BEEF-vdW on rescaled rev-vdW-DF2 geometries predicts that N in place of one Cu atom 4.1 Å below the Cu(111) surface (N relaxes off the site) (remark: the same calculation in rev-vdW-DF2 missed its lab check on pure metals) has a formation energy of substitutional N at the Cu site relative to NH3(g) − 3/2 H2(g) and Cu(s) of 3.55 eV.
r²SCAN+rVV10 on rescaled rev-vdW-DF2 geometries predicts that a single magnesium atom substituted into the palladium lattice 2.3 Å beneath the (111) face (remark: the same calculation in rev-vdW-DF2 missed its lab check on pure metals) has a Mg-for-Pd substitution energy vs. solid magnesium and palladium of -2.35 eV and a segregation energy relative to the equivalent site 4.5 Å below the surface (negative if this site is favored) of -0.19 eV.
r²SCAN+rVV10 on rescaled rev-vdW-DF2 geometries predicts that N_Si defect 4.5 Å beneath the Mo/Si-terminated tetragonal MoSi2(110) surface (N relaxes off the site) (remark: the same calculation in rev-vdW-DF2 missed its lab check on pure metals) has a formation energy of substitutional N at the Si site relative to NH3(g) − 3/2 H2(g) and Si(s) of 4.22 eV.
BEEF-vdW on rescaled rev-vdW-DF2 geometries gives one Cl atom filling a single Nb vacancy 4.1 Å beneath the Si-terminated (10-12) facet of NbSi2 (Cl relaxes off the site) (remark: the same calculation in rev-vdW-DF2 missed its lab check on pure metals) an E_sub (Cl from HCl(g) − ½H2(g), Nb to Nb(s)) of 5.97 eV.
RPBE on rescaled rev-vdW-DF2 geometries gives a single magnesium atom substituted into the platinum lattice 4.6 Å beneath the (111) face (remark: the same calculation in rev-vdW-DF2 missed its lab check on pure metals) a Mg-for-Pt substitution energy vs. solid magnesium and platinum of -2.47 eV.
r²SCAN+rVV10 on rescaled rev-vdW-DF2 geometries predicts that molybdenum replacing one host atom in the outermost plane of the rhodium (110) surface (remark: the same calculation in rev-vdW-DF2 missed its lab check on pure metals) has a Mo-for-Rh substitution energy vs. solid molybdenum and rhodium of -0.61 eV and a segregation energy relative to the equivalent site 5.2 Å below the surface (negative if this site is favored) of 0.42 eV.
r²SCAN+rVV10 on rescaled rev-vdW-DF2 geometries predicts that As in place of one Ni atom 3.8 Å below the Si-terminated NiSi2(111) surface (remark: the same calculation in rev-vdW-DF2 missed its lab check on pure metals) has an E_sub (As from AsH3(g) − 3/2 H2(g), Ni to FM bulk Ni) of 4.25 eV.
rev-vdW-DF2 gives a single platinum atom substituted into the molybdenum lattice 3.0 Å beneath the (100) face (remark: this method missed its lab check on pure metals) a Pt-for-Mo substitution energy vs. solid platinum and molybdenum of 0.40 eV and a segregation energy relative to the equivalent site 4.6 Å below the surface (negative if this site is favored) of 0.25 eV.